First-principles data

| formula | case | functional | remark | result |
|---|---|---|---|---|
| Si (Fd-3m) with Al on 0.781% of the Si sites (3.9×10²⁰ cm⁻³) | periodic array of neutral dopants, at the undoped r2SCAN lattice, no spin-orbit coupling | TASK on r2SCAN geometries | not checked against measurements | dopant scattering potential for holes (rms matrix element times cell volume, between states 0.50 Å⁻¹ apart and 0.23 eV from the band edge) 49 eV Å³ |
| Ge-doped InAs (F-43m, 2.8×10²⁰ cm⁻³, 1.56% of As sites substituted) | without spin-orbit coupling, r2SCAN+rVV10 cell size and shape kept as before doping, periodically spaced neutral dopants | r2SCAN meta-GGA | not checked against measurements | dopant scattering potential for holes (rms matrix element times cell volume, between states 0.45 Å⁻¹ apart and 0.17 eV from the band edge) 79 eV Å³ |
| Fd-3m silicon host with boron impurities at 3.12% occupancy of the Si site (1.5×10²¹ cm⁻³) | neutral dopants in a periodic supercell, undoped r2SCAN lattice parameters, without SOC | r2SCAN meta-GGA | not checked against measurements | dopant scattering potential for holes (rms matrix element times cell volume, between states 0.82 Å⁻¹ apart and 0.32 eV from the band edge) 4 eV Å³ |
| Zn-doped GaAs (F-43m, 6.9×10²⁰ cm⁻³, 3.12% of Ga sites substituted) | neutral dopants in a periodic supercell, undoped r2SCAN lattice parameters, without SOC | HSE06 on r2SCAN geometries | not checked against measurements | dopant scattering potential for holes (rms matrix element times cell volume, between states 0.55 Å⁻¹ apart and 0.27 eV from the band edge) 42 eV Å³ |
| hexagonal SiC (4H, P6₃mc) with 1.3×10²¹ Ga atoms/cm³ occupying 2.78% of the Si positions | ordered array of neutral impurities on hexagonal (h) sites, 4 nearest-neighbor C, pure host's r2SCAN lattice, local symmetry 3m, spin-orbit coupling neglected | r2SCAN meta-GGA | not checked against measurements; another form is close in energy, and other methods may prefer it | dopant scattering potential for holes (rms matrix element times cell volume, between states 0.79 Å⁻¹ apart and 0.27 eV from the band edge) 91 eV Å³ |
| Ga-doped SiGe (F-43m, 3.7×10²⁰ cm⁻³, 1.56% of Ge sites substituted) | atomically ordered alloy, neutral dopants on a regular lattice, r2SCAN cell of the dopant-free crystal, SOC off | TASK on r2SCAN geometries | not checked against measurements | dopant scattering potential for holes (rms matrix element times cell volume, between states 0.49 Å⁻¹ apart and 0.26 eV from the band edge) 48 eV Å³ |
| gallium-doped 4H-SiC (P6_3mc) with [Ga_Si] = 7.6×10²⁰ cm⁻³ (1.56% of that sublattice) | ordered array of neutral impurities on hexagonal (h) sites, 4 nearest-neighbor C, pure host's r2SCAN lattice, local symmetry 3m, spin-orbit coupling neglected | r2SCAN meta-GGA | not checked against measurements; another form is close in energy, and other methods may prefer it | dopant scattering potential for holes (rms matrix element times cell volume, between states 0.59 Å⁻¹ apart and 0.14 eV from the band edge) 100 eV Å³ |
| Be-doped GaAs (F-43m, 3.4×10²⁰ cm⁻³, 1.56% of Ga sites substituted) | neutral dopants in a periodic supercell, undoped r2SCAN lattice parameters, without SOC | LAK on r2SCAN geometries | not checked against measurements | dopant scattering potential for holes (rms matrix element times cell volume, between states 0.48 Å⁻¹ apart and 0.20 eV from the band edge) 23 eV Å³ |
| Si-doped GaAs (F-43m, 3.4×10²⁰ cm⁻³, 1.56% of As sites substituted) | neutral dopants in a periodic supercell, undoped r2SCAN lattice parameters, without SOC | r2SCAN meta-GGA | not checked against measurements | dopant scattering potential for holes (rms matrix element times cell volume, between states 0.48 Å⁻¹ apart and 0.20 eV from the band edge) 56 eV Å³ |
| Si3Ge (P-4m2) with In on 2.08% of the Si sites (7.5×10²⁰ cm⁻³) | ordered alloy, periodic array of neutral dopants, site beside 2 Si and 2 Ge, at the undoped r2SCAN lattice, site symmetry mm2, no spin-orbit coupling | TASK on r2SCAN geometries | not checked against measurements; another form is close in energy, and other methods may prefer it | dopant scattering potential for holes (rms matrix element times cell volume, between states 0.57 Å⁻¹ apart and 0.32 eV from the band edge) 150 eV Å³ |
| Si-doped InP (F-43m, 6.1×10²⁰ cm⁻³, 3.12% of P sites substituted) | without spin-orbit coupling, r2SCAN+rVV10 cell size and shape kept as before doping, periodically spaced neutral dopants | HSE06 on r2SCAN geometries | not checked against measurements | dopant scattering potential for holes (rms matrix element times cell volume, between states 0.53 Å⁻¹ apart and 0.23 eV from the band edge) 120 eV Å³ |
| In-doped SiGe (F-43m, 7.3×10²⁰ cm⁻³, 3.12% of Si sites substituted) | atomically ordered alloy, neutral dopants on a regular lattice, r2SCAN cell of the dopant-free crystal, SOC off | TASK on r2SCAN geometries | not checked against measurements | dopant scattering potential for holes (rms matrix element times cell volume, between states 0.57 Å⁻¹ apart and 0.34 eV from the band edge) 120 eV Å³ |
| SiGe (space group F-43m) doped with Tl to 1.5×10²¹ cm⁻³ (6.25% substitution of Ge) | atomically ordered alloy, neutral dopants on a regular lattice, r2SCAN cell of the dopant-free crystal, SOC off | TASK on r2SCAN geometries | not checked against measurements | dopant scattering potential for holes (rms matrix element times cell volume, between states 0.80 Å⁻¹ apart and 0.36 eV from the band edge) 170 eV Å³ |
| diamond-structure Ge (Fd-3m) in which In replaces 0.781% of the atoms (N_In = 3.4×10²⁰ cm⁻³) | neutral dopants in a periodic supercell, undoped r2SCAN lattice parameters, without SOC, CBM taken at L | LAK on r2SCAN geometries | not checked against measurements | dopant scattering potential for holes (rms matrix element times cell volume, between states 0.48 Å⁻¹ apart and 0.28 eV from the band edge) 81 eV Å³ |
| In-doped SiGe (F-43m, 2.2×10²⁰ cm⁻³, 0.926% of Ge sites substituted) | atomically ordered alloy, neutral dopants on a regular lattice, r2SCAN cell of the dopant-free crystal, SOC off | LAK on r2SCAN geometries | not checked against measurements | dopant scattering potential for holes (rms matrix element times cell volume, between states 0.38 Å⁻¹ apart and 0.14 eV from the band edge) 170 eV Å³ |
| Cd-doped GaAs (F-43m, 6.9×10²⁰ cm⁻³, 3.12% of Ga sites substituted) | neutral dopants in a periodic supercell, undoped r2SCAN lattice parameters, without SOC | TASK on r2SCAN geometries | not checked against measurements | dopant scattering potential for holes (rms matrix element times cell volume, between states 0.55 Å⁻¹ apart and 0.27 eV from the band edge) 84 eV Å³ |
| SiGe (F-43m) with In on 1.56% of the Ge sites (3.7×10²⁰ cm⁻³) | ordered alloy, periodic array of neutral dopants, at the undoped r2SCAN lattice, no spin-orbit coupling | r2SCAN meta-GGA | not checked against measurements | dopant scattering potential for holes (rms matrix element times cell volume, between states 0.49 Å⁻¹ apart and 0.26 eV from the band edge) 76 eV Å³ |
| InAs (space group F-43m) doped with Ge to 1.1×10²¹ cm⁻³ (6.25% substitution of As) | without spin-orbit coupling, r2SCAN+rVV10 cell size and shape kept as before doping, periodically spaced neutral dopants | LAK on r2SCAN geometries | not checked against measurements | dopant scattering potential for holes (rms matrix element times cell volume, between states 0.73 Å⁻¹ apart and 0.26 eV from the band edge) 130 eV Å³ |
| S-site-doped 2H-WS2 (P63/mmc) with an atomic ratio P/(S + P) of 1.56% (5.7×10²⁰ cm⁻³) | non-SOC calculation, bulk layered phase, ordered array of charge-neutral dopants, undoped lattice constants from r2SCAN+rVV10 | TASK on r2SCAN+rVV10 geometries | not checked against measurements | dopant scattering potential for holes (rms matrix element times cell volume, between states 0.57 Å⁻¹ apart and 0.52 eV from the band edge) 120 eV Å³ |
| substitutionally doped 2H-WS2 (P63/mmc, Ta on W, site fraction 12.5%, N_Ta = 2.3×10²¹ cm⁻³) | non-SOC calculation, bulk layered phase, ordered array of charge-neutral dopants, undoped lattice constants from r2SCAN+rVV10 | TASK on r2SCAN+rVV10 geometries | not checked against measurements | dopant scattering potential for holes (rms matrix element times cell volume, between states 1.14 Å⁻¹ apart and 0.96 eV from the band edge) 84 eV Å³ |
| 3C-SiC (space group F-43m) with 0.926% of the C atoms replaced by Ga (4.5×10²⁰ cm⁻³) | neutral dopants in a periodic supercell, undoped r2SCAN lattice parameters, without SOC | LAK on r2SCAN geometries | not checked against measurements | dopant scattering potential for holes (rms matrix element times cell volume, between states 0.48 Å⁻¹ apart and 0.05 eV from the band edge) 89 eV Å³ |
| SiGe (F-43m) with Tl on 3.12% of the Si sites (7.3×10²⁰ cm⁻³) | ordered alloy, periodic array of neutral dopants, at the undoped r2SCAN lattice, no spin-orbit coupling | HSE06 on r2SCAN geometries | not checked against measurements | dopant scattering potential for holes (rms matrix element times cell volume, between states 0.57 Å⁻¹ apart and 0.34 eV from the band edge) 150 eV Å³ |
| 3C polytype of SiC (F-43m) with boron substituting for 6.25% of the carbon at a dopant density of 3.0×10²¹ cm⁻³ | neutral dopants in a periodic supercell, undoped r2SCAN lattice parameters, without SOC | LAK on r2SCAN geometries | not checked against measurements | dopant scattering potential for holes (rms matrix element times cell volume, between states 1.02 Å⁻¹ apart and 0.17 eV from the band edge) 100 eV Å³ |
| hexagonal SiC (4H, P6₃mc) with 1.3×10²¹ Al atoms/cm³ occupying 2.78% of the Si positions | ordered array of neutral impurities on hexagonal (h) sites, 4 nearest-neighbor C, pure host's r2SCAN lattice, local symmetry 3m, spin-orbit coupling neglected | HSE06 on r2SCAN geometries | not checked against measurements; another form is close in energy, and other methods may prefer it | dopant scattering potential for holes (rms matrix element times cell volume, between states 0.79 Å⁻¹ apart and 0.27 eV from the band edge) 78 eV Å³ |
| diamond-structure Ge (Fd-3m) in which B replaces 1.56% of the atoms (N_B = 6.8×10²⁰ cm⁻³) | neutral dopants in a periodic supercell, undoped r2SCAN lattice parameters, without SOC, CBM taken at L | HSE06 on r2SCAN geometries | not checked against measurements | dopant scattering potential for holes (rms matrix element times cell volume, between states 0.55 Å⁻¹ apart and 0.38 eV from the band edge) 42 eV Å³ |
| InP (F-43m) with Ge on 3.12% of the P sites (6.1×10²⁰ cm⁻³) | periodic array of neutral dopants, at the undoped r2SCAN+rVV10 lattice, no spin-orbit coupling | r2SCAN meta-GGA | not checked against measurements | dopant scattering potential for holes (rms matrix element times cell volume, between states 0.53 Å⁻¹ apart and 0.23 eV from the band edge) 130 eV Å³ |
| C-doped GaAs (F-43m, 6.9×10²⁰ cm⁻³, 3.12% of As sites substituted) | neutral dopants in a periodic supercell, undoped r2SCAN lattice parameters, without SOC | HSE06 on r2SCAN geometries | not checked against measurements | dopant scattering potential for holes (rms matrix element times cell volume, between states 0.55 Å⁻¹ apart and 0.27 eV from the band edge) 51 eV Å³ |
| 3C-SiC (space group F-43m) with 0.926% of the Si atoms replaced by Al (4.5×10²⁰ cm⁻³) | neutral dopants in a periodic supercell, undoped r2SCAN lattice parameters, without SOC | TASK on r2SCAN geometries | not checked against measurements | dopant scattering potential for holes (rms matrix element times cell volume, between states 0.48 Å⁻¹ apart and 0.05 eV from the band edge) 51 eV Å³ |
| GaAs (F-43m) with C on 1.56% of the As sites (3.4×10²⁰ cm⁻³) | periodic array of neutral dopants, at the undoped r2SCAN lattice, no spin-orbit coupling | TASK on r2SCAN geometries | not checked against measurements | dopant scattering potential for holes (rms matrix element times cell volume, between states 0.48 Å⁻¹ apart and 0.20 eV from the band edge) 9 eV Å³ |
| Mo-site-doped 2H-MoS2 (P63/mmc) with an atomic ratio Nb/(Mo + Nb) of 4.17% (7.7×10²⁰ cm⁻³) | non-SOC calculation, bulk layered phase, ordered array of charge-neutral dopants, undoped lattice constants from r2SCAN+rVV10 | r2SCAN on r2SCAN+rVV10 geometries | not checked against measurements | dopant scattering potential for holes (rms matrix element times cell volume, between states 0.66 Å⁻¹ apart and 0.62 eV from the band edge) 81 eV Å³ |
| Si3Ge (P-4m2) with B on 2.08% of the Ge sites (2.5×10²⁰ cm⁻³) | ordered alloy, periodic array of neutral dopants, at the undoped r2SCAN lattice, no spin-orbit coupling | TASK on r2SCAN geometries | not checked against measurements | dopant scattering potential for holes (rms matrix element times cell volume, between states 0.40 Å⁻¹ apart and 0.08 eV from the band edge) 65 eV Å³ |
| C-doped InP (F-43m, 6.1×10²⁰ cm⁻³, 3.12% of P sites substituted) | without spin-orbit coupling, r2SCAN+rVV10 cell size and shape kept as before doping, periodically spaced neutral dopants | r2SCAN meta-GGA | not checked against measurements | dopant scattering potential for holes (rms matrix element times cell volume, between states 0.53 Å⁻¹ apart and 0.23 eV from the band edge) 31 eV Å³ |